LDA run on Ga₀.₇₅Sc₀.₂₅N (wurtzite), In content 2.08% of cation sites, unstressed, disorder represented by a single Ga₃₅Sc₁₂InN₄₈ quasirandom cell (remark: not checked against measurements) finished: basal-plane static dielectric constant at fixed strain = 10.71, ε33^S (static) = 12.86
r²SCAN run on amorphous Ga-Zn oxide (Ga:Zn = 1:1), Ga atom (bonded to 4 O; 3.06 Å from the defect) at an O vacancy (charge +2; the missing O was bonded to 2 Ga and 2 Zn; nearest metals Ga at 2.5 Å, Zn at 2.6 Å, Zn at 3.0 Å, Ga at 3.1 Å and Zn at 3.1 Å) (remark: not checked against measurements; a learned potential made the glass; without the cell's charged background, about 0.2 eV higher per unit of positive charge; with the core hole its sign may differ) finished: ΔEB(Ga 1s, initial state) with respect to the pristine-film Ga average = 0.25 eV, initial-state ΔBE(Ga 1s) vs. the same atom without the defect = 0.23 eV
r2SCAN with semicore states run on non-crystalline In-Zn oxide of metal composition In:Zn = 1:1, O atom (bonded to 3 In at 2.09 to 2.12 Å), defect-free quenched configuration #2 (remark: such values missed their lab check; a learned potential made the glass) finished: ¹⁷O quadrupole coupling C_Q (eQV_zz/h) = 4.31 MHz
r²SCAN run on amorphous mixed oxide of indium, gallium and zinc in the atomic proportions 5:1:3, In atom (with a share of the trapped electrons; neighbours O at 2.08, 2.10 and 2.20 Å; nearest metal Zn at 2.64 Å; 3.13 Å from the defect) at interstitial H (charge -1; as a hydroxyl; nearest metals Ga at 2.4 Å, Ga at 2.5 Å, In at 2.6 Å, Zn at 3.0 Å and In at 3.1 Å) (remark: such values missed their lab check, which had only other elements; a learned potential made the glass; it may ionize in a larger cell; metals trap two of the electrons, and in HSE06 such forms are almost never as stable as charge +1; includes a lasting rearrangement of the glass) finished: QCC C_Q for In-115 = 243 MHz, EFG asymmetry parameter η = 0.59
DD-r2SCAN run on monoclinic HfO2 in P21/c, Se on O's site, on the O site with 3 Hf neighbours at a mean 2.08 Å, net spin 0 μB at charge +6 and 1 μB at charge +5, in a metastable form at charge +5 (remark: it has rearranged away from the named sites; one charge is never the lowest (negative U); an unsure charge correction; such barriers missed their lab check, and real ones can be far lower) finished: Marcus electron-capture barrier, q = +6 = 0.81 eV
ωB97M-V//ωB97X-D3(BJ) run on gas-phase dissociation MoCpMe(CO)3⁺ → MoCp(CO)3⁺ + CH3 (remark: not checked against measurements) finished: energy change on dissociation at 0 K = 1.86 eV
ωB97X-D3(BJ) run on gas-phase abstraction Cu(iPr-amd) + H → Cu(CH3CH(CH3)NC(CH2)NCH(CH3)CH3) + H2, iPr-amd: N,N'-diisopropylacetamidinate finished: partial atomic charge (Hirshfeld) on Cu in product 1 = 0.37 e, r(H-H) for the newly formed bond in product 2 = 0.76 Å, MBO of the newly formed H–H bond in the second product = 1.00
transition-state theory on rev-vdW-DF2//r2SCAN+rVV10 (no better than guessing on published processes) run on bare TiN(100) versus amorphous Si3N4 with 4.3 NH2 and 4.3 NH per nm², initial uptake of bis(ethylcyclopentadienyl)ruthenium after the inhibitor butanethiol (100 Pa; a layer with a one-molecule gap in each cell wherever it stays), precursor at 10 Pa (remark: this method missed its lab check on sticking probabilities; first steps on ideal surfaces, not a film's selectivity; one patch of a glass that a learned potential made; the slab has a lower form; this approach missed its lab check on selectivity; uptake on Si3N4 is rough; uptake on TiN(100) is rough) finished: orders of magnitude in uptake-rate ratio, TiN(100) over Si₃N₄, at 150 °C = -9.7, orders of magnitude in uptake-rate ratio, TiN(100) over Si₃N₄, at 250 °C = -7.8, orders of magnitude in uptake-rate ratio, TiN(100) over Si₃N₄, at 350 °C = -6.4
r²SCAN run on amorphous In-Ga-Zn oxide (In:Ga:Zn = 2:1:3), O atom (bonded to 1 Ga and 3 Zn; 3.37 Å from the defect) at interstitial H (charge +1; as a hydroxyl; nearest metals Zn at 2.5 Å, Zn at 2.5 Å, In at 2.7 Å, Zn at 2.7 Å and In at 3.0 Å) (remark: not checked against measurements; a learned potential made the glass; without the cell's charged background, about 0.2 eV higher per unit of positive charge; with the core hole its sign may differ) finished: ΔEB(O 1s, initial state) with respect to the pristine-film O average = 0.20 eV, initial-state ΔBE(O 1s) vs. the same atom without the defect = 0.04 eV
r²SCAN run on CsHgBr3 in Pm-3m, r2SCAN structure (remark: without dispersion, so weakly bound layers or chains may lie too far apart) finished: ρ₀λ figure of merit in the constant-mean-free-path approximation = 137 ×10⁻¹⁶ Ω m²
r2SCAN + harmonic transition-state theory run on Os in P63/mmc, H migration by the interstitial mechanism, no tunneling, in the fastest direction, along [001] (remark: this method missed its lab check on activation energies) finished: log₁₀[D(100 °C)/(m² s⁻¹)] = -13.1, log₁₀[D(400 °C)/(m² s⁻¹)] = -10.1, log₁₀[D(800 °C)/(m² s⁻¹)] = -8.7, apparent activation energy of the diffusion coefficient at 400 °C = 0.50 eV, log10 of the diffusion pre-exponential factor D0 (m²/s) at 400 °C = -6.3
transition-state theory on r2SCAN+rVV10 run on a-Al₂O₃ with an OH site density of 7.2 sites/nm², reaction Mo(CO)6 → Mo(CO)5* + CO at a full inhibitor layer of butanoic acid (bound by nPrCOOH + OH* → C4H7O2* + H2O; 4.5 per nm²), A = 1.11 nm², P = 10 Pa (remark: not checked against measurements; a surface atom is drawn up, over an unknown barrier; from a constrained structure, not a true saddle; one patch of a glass that a learned potential made; the slab has a lower form; with estimated vibrations) finished: base-10 logarithm of the Arrhenius A factor for reaction from the adsorbed precursor state in s⁻¹ at 250 °C = 12.3, lg(k/s⁻¹) for the reaction starting from the adsorbed state, 250 °C = -35.7
rev-vdW-DF2 run on Rh(CH₂CHCH₂)₂(ads) on Rh(111) (remark: this method missed its lab check) finished: energy of formation from Rh(s), CH₄(g) and H₂(g) = 4.95 eV
r²SCAN run on amorphous In-Ga-Zn oxide (In:Ga:Zn = 2:1:1), In atom (with a share of the trapped electrons; neighbours O at 2.15, 2.18, 2.19, 2.22 and 2.33 Å; nearest metal Ga at 3.06 Å; 2.11 Å from the defect) at an O vacancy (charge 0; the missing O was bonded to 2 In and 2 Zn; nearest metals Zn at 1.6 Å, Zn at 1.9 Å, In at 2.1 Å, In at 2.5 Å and Ga at 3.4 Å) (remark: not checked against measurements; a learned potential made the glass; with the core hole its sign may differ) finished: ΔEB(In 1s, initial state) with respect to the pristine-film In average = 0.28 eV, initial-state ΔBE(In 1s) vs. the same atom without the defect = 0.37 eV
r2SCAN with semicore states run on non-crystalline In-Zn oxide of metal composition In:Zn = 2:1, O atom (bonded to 5 In at 2.23 to 2.43 Å), defect-free quenched configuration #2 (remark: such values missed their lab check; a learned potential made the glass) finished: ¹⁷O quadrupole coupling C_Q (eQV_zz/h) = 2.90 MHz
r2SCAN+rVV10 run on RuCp2 adsorbed on bare Si0.5Ge0.5(100), with buckled dimers (p(2×2)), molecular adsorption, coverage 0.82 nm⁻² (remark: this method missed its lab check; partly dissociated, with a bond stretched by over 18%; one random arrangement of the alloy) finished: adsorption energy E_ads (negative = exothermic) = -1.76 eV
rev-vdW-DF2 run on hafnium adatom on a single layer of InSe in vacuum, with no substrate (remark: such values missed their lab check) finished: transition level ε(+2/+1) measured from the VBM = 0.16 eV, transition level ε(+2/+1) measured down from the CBM = 1.31 eV, position of the +2/+1 defect transition level relative to E_vac = -6.00 eV
transition-state theory on optB88-vdW//r2SCAN+rVV10 run on bare Mo(110), MoOCl4 adsorbed on a full inhibitor layer of acetylacetone (enol) (bound by Hacac → C5H7O2* + ½ H2; 3.3 per nm²), less one molecule per cell,, 1.54 nm² cell (remark: not checked against measurements; with estimated vibrations) finished: Arrhenius desorption activation energy of the intact molecule at 400 °C = 3.45 eV, log10[k_des,mol (s⁻¹)] at 250 °C = -15.7, log10[k_des,mol (s⁻¹)] at 400 °C = -8.2, log10[k_des,mol (s⁻¹)] at 550 °C = -3.6
r2SCAN+rVV10 run on otherwise adsorbate-free Si₀.₇₅Ge₀.₂₅(001)-2×1, reaction H* + H* → H2(g) (recombinative desorption) at neighbouring atoms of two dimers in one row (Si-H and Si-H), cell cross-section 2.41 nm² parallel to the surface (remark: this method missed its lab check on barriers; one random arrangement of the alloy) finished: ΔE‡ = 2.01 eV, Ea,rev (from adsorbed products) = 0.27 eV
HSE run on wurtzite BeO in P63mc, vacancy of Be next to interstitial H, in its lowest form at each charge (remark: not checked against measurements) finished: lowest eigenvalue of the elastic dipole tensor in charge state 0 (positive for lattice expansion) = 2.2 eV, P2 (q = 0), elastic dipole tensor eigenvalue with P1 ≤ P2 ≤ P3 (positive for expansion) = 3.4 eV, P1 in the 0 charge state (elastic dipole principal values ordered P1 ≥ P2 ≥ P3, positive for dilatation of the crystal) = 5.6 eV
r²SCAN run on amorphous mixed oxide of indium, gallium and zinc in the atomic proportions 3:1:1, In atom (bonded to 6 O; 3.24 Å from the defect) at an O vacancy holding one H (charge +1; as H on metal; the missing O was bonded to 3 In; nearest metals In at 2.0 Å, In at 2.1 Å, In at 2.2 Å, In at 3.2 Å and Ga at 3.6 Å) (remark: such values missed their lab check, which had only other elements; a learned potential made the glass) finished: QCC C_Q for In-115 = 209 MHz, EFG asymmetry parameter η = 0.38
r²SCAN run on CoSi2 in Fm-3m, fluorite-type structure, in compression along [100], other stresses relaxed (remark: past the first instability in r2SCAN) finished: effective elastic modulus of the slowest sound wave at a compressive strain of 14% = -31.4 GPa, effective elastic modulus of the slowest sound wave at a compressive strain of 16% = -82.1 GPa, effective elastic modulus of the slowest sound wave at a compressive strain of 18% = -188.1 GPa, effective elastic modulus of the slowest sound wave at a compressive strain of 20% = -679.2 GPa, effective elastic modulus of the slowest sound wave at a compressive strain of 30% = -125.7 GPa
RPBE//rev-vdW-DF2 run on the reaction Co(acac)* → Co* + acac* on Al/Co-terminated CoAl(110), acac: acetylacetonate (remark: this method puts whole depositions too far uphill; the program warned about an electronic state; may include the slab's own magnetism) finished: energy of reaction with all species adsorbed separately = 0.20 eV
ωB97M(2)//PBE0-D3(BJ) run on the gas-phase reaction Ti(iBu)Cl3 → TiHCl3 + Me2C=CH2 (remark: not checked against measurements) finished: reaction enthalpy ΔHr at T = 298 K = 133.0 kJ mol⁻¹